{"formula": "Mo", "sg": "Im-3m", "case": "Ru on Mo's site at the ⟨100⟩ edge dislocation, Burgers vector ⟨100⟩, line along ⟨011⟩, glide plane (011), one defect per 8.9 Å of line", "xc": "RPBE on PBEsol geometries", "remark": "the same calculation in r2SCAN missed its lab check in other metals", "segregation energy to the dislocation, sign chosen so that positive means attraction [eV]": 1.13}
{"formula": "MgO", "sg": "Fm-3m", "case": "Pt on Mg's site, net spin 0 μB at charge +2 and 1 μB at charge +1", "xc": "HSE06 + one-dimensional multiphonon theory", "remark": "the carrier changes its orbital on the way; from an extrapolated curve; other routes probably dominate; such values missed their lab check badly, and real capture can be far faster", "electron capture cross section by direct multiphonon emission at room temperature for the defect in charge state +2 [cm²]": 1.1e-17, "electron capture cross section by direct multiphonon emission at 150 K for the defect in charge state +2 [cm²]": 1.1e-17, "electron capture cross section by direct multiphonon emission at 450 K for the defect in charge state +2 [cm²]": 2.3e-17, "direct multiphonon rate coefficient for electron capture at room temperature into the defect with initial charge q = +2 [cm³/s]": 2.1e-10, "local Arrhenius activation energy of the electron-capture cross-section σn at about 300 K, trap charge +2 before capture [eV]": 0.03}
{"formula": "bond scission in IrH(PF₃)₄* to give IrH(PF₃)₃* and PF₃* on Ir(111) with a pre-existing NH adlayer of density 5.6 nm⁻²", "case": "1.61 nm² cell", "xc": "harmonic transition-state theory on rev-vdW-DF2", "remark": "this method missed its lab check on clean surfaces' barriers; the layer has a lower arrangement that the search missed; the barrier may be too high, as the path starts above the reactants' lowest state; the layer rearranges into a higher form than its reference, and a lower one may exist; the search may have missed a lower arrangement of the layer; a lower path, on which other bonds change too, may exist; only an estimate, as no saddle converged; may be too fast, as any rise to the separated fragments isn't counted", "200 °C forward rate constant, log10(k/s⁻¹)": 3.9, "300 °C forward rate constant, log10(k/s⁻¹)": 5.1, "400 °C forward rate constant, log10(k/s⁻¹)": 6.0, "log10 of the reactive sticking coefficient at 300 °C, neglecting site blocking by the layer": -6.5}
{"formula": "*SiH₃SiH₂ decomposition to *SiH₃ + *SiH₂ over the Ni/Si-terminated (010) facet of NiSi (lattice constants b < a < c)", "xc": "harmonic transition-state theory on optB88-vdW//rev-vdW-DF2", "remark": "the same calculation in rev-vdW-DF2 missed its lab check on barriers; a pose with a barely broken bond is lower; further bonds break past the saddle", "300 °C reverse rate constant per site at unit coverages, log10(k/s⁻¹)": 5.8}
{"formula": "AlN(0001), with three F for every four top Al atoms", "case": "surface F atom (bonded to Al; accepting an H bond from S; level with the adsorbate-free surface's top heavy atom; one of 5 alike) beside intact adsorbed EtSH, coverage 1.00 per nm²", "xc": "r²SCAN ΔSCF on r²SCAN+rVV10 geometries", "remark": "its lab check passed, but had no case like this; the slab has an unscreened polarization field; the slab's own field lowers the top's lines by roughly 0.55 eV against the substrate's; a bond of the surface opens", "F 1s BE (vs. E_vac of the adsorbate-free surface, one-point calibration to experiment) [eV]": 690.49}
{"formula": "luzonite Ga₀.₇₅Al₀.₂₅As", "case": "F atom occupying an As lattice site (FAs), an ordered alloy", "xc": "r²SCAN with HSE06 band edges", "transition level ε(+2/0) measured from the VBM [eV]": 0.65, "transition level ε(+2/0) measured down from the CBM [eV]": 1.02}
{"formula": "SiH3N(CH3)2 adsorbed on Si-terminated PtSi(011) (axes b < a < c) precovered with 5.1 F per nm²", "case": "1.58 nm² cell", "xc": "rev-vdW-DF2", "remark": "this method missed its lab check on clean surfaces", "adsorption energy (negative values indicate binding) [eV]": -0.70, "adsorption energy difference from the bare surface (positive if weaker) [eV]": 0.68}
{"formula": "amorphous solid Ti₄₈Al₁₂O₄₀", "case": "melt-quenched", "xc": "LDA on PBEsol geometries", "remark": "a learned potential made the glass", "electronic density of states at the Fermi energy [states/(eV atom)]": 0.58}
{"formula": "IPA adsorbed on bare Al(111)", "case": "coverage 0.91 per nm², intact", "xc": "r²SCAN+rVV10", "surface deformation energy [eV]": 0.08, "energy cost of distorting the adsorbate from its free geometry to its adsorbed geometry [eV]": 0.07, "E_int between the deformed adsorbate and surface [eV]": -0.84, "ΔEc,nl on adsorption (nonlocal dispersion term) [eV]": -0.24}
{"formula": "amorphous InGaZnO₄ generated with a cooling rate of 3 K/ps", "case": "O atom (of a hydroxyl; neighbours Ga at 1.94 Å (which has 5 O), In at 2.29 Å (6 O), In at 2.62 Å (6 O); H at 0.972 Å; 0.97 Å from the defect) at interstitial H (charge +1; as a hydroxyl; nearest metals Ga at 2.5 Å, In at 2.7 Å, Ga at 2.9 Å, In at 3.1 Å and Zn at 3.1 Å)", "xc": "LAK on r²SCAN geometries", "remark": "such values missed their lab check; a learned potential made the glass; the sign means little, as η is near 1", "¹⁷O NMR quadrupolar coupling parameter C_Q [MHz]": -6.84, "asymmetry parameter η of the electric field gradient tensor": 0.93}
{"formula": "cassiterite (SnO₂)", "case": "Zn atom occupying a Sn lattice site (ZnSn), charge +1, spin 3/2, about Cs symmetry, nucleus: Zn with 3 O at 1.94 to 1.95 Å, part of the defect, 2.36 Å from the atom with the most spin", "xc": "PBEsol on HSE06 geometries", "remark": "a lower, rearranged state exists; not a gapped ground state in this method", "⁶⁷Zn electric quadrupole coupling e²qQ/h [MHz]": 18.1, "spin density integrated over the atom's Voronoi cell [electrons]": 0.055}
{"formula": "wurtzite GaN", "sg": "P63mc", "case": "Ca on Ga's site next to Li on Ga's site, charge -2, spin 1/2, about Cs symmetry, nucleus: N with 2 Ga at 1.90 Å, 1 Li at 2.07 Å and 1 Ca at 2.19 Å, with the most spin", "xc": "DFT-HSE06", "smallest-magnitude principal value of the ¹⁴N hyperfine tensor [MHz]": -9.42, "¹⁴N HFC principal value Aii (second largest in magnitude) [MHz]": -9.43, "¹⁴N hyperfine A-tensor eigenvalue with the largest absolute value [MHz]": 104, "core-polarization correction to the ¹⁴N Fermi-contact hyperfine coupling [MHz]": -38.0}